1. ZrTaAg (P4/nmm): EAM (force field) elastic constant C44 67.03 GPa, Poisson's ratio (Hill average) 0.353, longitudinal speed of sound in a polycrystal 4.154 km/s, transverse speed of sound in a polycrystal 1.982 km/s, elastic Debye temperature 246.4 K
2. B2Al5As4Sb3 (R3m): MACE-MPA-0 (machine-learned potential) bulk modulus 74 GPa
3. Sn4SSe2Te (R3m): HSE calculated band gap 0.34 eV
4. SrAg2O2 (I41/amd): r²SCAN mean electron effective mass 0.87 m_e
5. Al5Ge (Cmmm): OFR2 calculated band gap 0.00 eV
6. BiInSb2Te6 (R3m): DFT-LDA density of states within about 0.2 eV of the Fermi level 0.080 states/eV per atom
7. Ta2CrFe (Fm-3m), +2% biaxial strain in the (001) plane: r2SCAN+rVV10 density of states within about 0.2 eV of the Fermi level 0.306 states/eV per atom, mean Fermi velocity 3.840 10⁵ m/s, energy relative to the unstrained cell 18.64 meV/atom, mean in-plane stress, positive in tension 10.19 GPa
8. Hf3Ir2Cu (P4/mmm): r²SCAN density 15.85 g/cm³, mean distance to the nearest neighbour 2.813 Å, lattice constant a 3.281 Å, lattice constant c 9.567 Å, mean distance from the Ir site to its 8 nearest neighbours 2.819 Å
9. Ba2LaTaO6 (R-3): MACE-MPA-0 (machine-learned potential) formation energy -3.25 eV/atom
10. CsKGeCl6 (F-43m): r2SCAN+rVV10 calculated smallest direct gap 2.393 eV
11. Mg3InGaO6 (R3m): HSE mean electron effective mass 0.32 m_e
12. TiGeSi (C2/m), on the lattice of MoGeSi: DFT-LDA density of states within about 0.2 eV of the Fermi level 0.867 states/eV per atom